Computed values

Si2CGe (R3m), point defect Al_Si (3-fold site), under +0.5% of biaxial strain in the (0001) plane (on the ordered crystal's own axes), 3.85% Al | DFT (PBE) | average DOS within approximately ±0.4 eV of the Fermi level: 0.192 states/eV per atom
alpha-SnO (P4/nmm), under -0.75% of biaxial strain in the (001) plane | r2SCAN+D3(BJ)-ATM | average DOS within approximately ±0.4 eV of the Fermi level: 0.027 states/eV per atom
rock-salt EuS (Fm-3m), point defect Sb_S, 25% Sb | DFT (PBEsol) | average DOS within approximately ±0.4 eV of the Fermi level: 1.019 states/eV per atom | spin polarisation in the vicinity of the Fermi level: 96.27 % | net magnetic moment of the simulation cell (spin only): 27 μB | largest local magnetic moment (spin contribution): 6.728 μB
YCuZn2 (Fm-3m) | WC | average DOS within approximately ±0.4 eV of the Fermi level: 0.391 states/eV per atom